Computed values

[PET-OMat-S (machine-learned potential)] La2PdCuSi4 [Amm2] (remark: without LO-TO splitting): highest-frequency Γ mode without LO–TO splitting = 375 1/cm